Calculated properties

Hf3Zr2N5 in C2/m, Sc substituting for Zr, 1 in 6 by r2SCAN => electronic DOS in a window of about ±0.4 eV centered on the Fermi energy 0.293 states/eV per atom
Zr4CN3 in Pmmm, neutral N self-interstitial (N_i), supercell size: 32 atoms by PBEsol => electronic DOS in a window of about ±0.4 eV centered on the Fermi energy 0.281 states/eV per atom
Li4MgHg2Ge in R3m by r2SCAN+D3(BJ) => electronic DOS in a window of about ±0.4 eV centered on the Fermi energy 0.225 states/eV per atom
ordered PbSnSe2.5S0.5, freestanding sheet by rev-vdW-DF2 => electronic DOS in a window of about ±0.4 eV centered on the Fermi energy 0.354 states/eV per atom, ΔE_mix vs. isostructural 2D PbSnSe3 and 2D PbSnS3 2.679 meV per atom
TiPt3SSe7 in Pm, neutral vacancy on the Se sublattice (V_Se) (site 5 of 7), supercell size: 24 atoms by PBE+D3(BJ) => electronic DOS in a window of about ±0.4 eV centered on the Fermi energy 0.329 states/eV per atom
tungsten by r2SCAN+SOC => electronic DOS in a window of about ±0.4 eV centered on the Fermi energy 0.392 states/eV per atom
Rh2Sn in Pnma by PBEsol => electronic DOS in a window of about ±0.4 eV centered on the Fermi energy 0.740 states/eV per atom
In2AlP2As in P-3m1, neutral vacancy on the As sublattice (V_As), supercell size: 24 atoms by LDA => electronic DOS in a window of about ±0.4 eV centered on the Fermi energy 0.319 states/eV per atom
Sn3Ge4SiC2 in Cm by PBE => electronic DOS in a window of about ±0.4 eV centered on the Fermi energy 0.097 states/eV per atom, energy of mixing ΔE_mix (reference states: Sn3Ge4Si3 and Sn3Ge4C3, both in space group Cm) 24.01 meV per atom
ordered Ta0.5Nb0.5N in P-6m2, neutral O interstitial (O_i), supercell size: 36 atoms by LDA => electronic DOS in a window of about ±0.4 eV centered on the Fermi energy 0.084 states/eV per atom
ordered Mg0.5Zn0.5 in P63/mmc, Al atom occupying a Zn lattice site (Al_Zn), 16.7% Al-doped by PBE => electronic DOS in a window of about ±0.4 eV centered on the Fermi energy 0.353 states/eV per atom
Nb4Se3S5, sheet by PBE (remark: doubtful) => electronic DOS in a window of about ±0.4 eV centered on the Fermi energy 0.672 states/eV per atom